Computed values

Compound; Symmetry; System; Theory; Remark; γ_surf [J/m2]
Cd4S2SeTe(0 1 0) surface; Cm; 6.4 Å film; PET-OMat-S+D3(BJ) (machine-learned potential); -; 0.42
chalcopyrite CuAlSe2; I-42d; (110) surface, 7.9 Å film; MACE-MPA-0 (machine-learned potential); -; 0.40
InSc2N3(10-10) surface; P-3m1; 8.4 Å film; PBE; -; 2.61
C49 titanium disilicide(0 0 1) surface; -; 8.9 Å film; rVV10; doubtful: it includes the strain energy of another functional's geometry; 1.66
YScIn2N4; C2/m; (010) surface, 6.7 Å film; PBE; -; 1.75
Ni9Al2Ge(0001) surface; P-3m1; 6.1 Å film; SevenNet-l3i5 (machine-learned potential); -; 1.94
D019 WCo3; P63/mmc; (0001) surface, 8.2 Å film; PBE; -; 2.72
orthorhombic zinc silicon nitride(0 1 0) surface; -; 12.6 Å film; PBE+D3(BJ); doubtful: it includes the strain energy of another functional's geometry; 2.55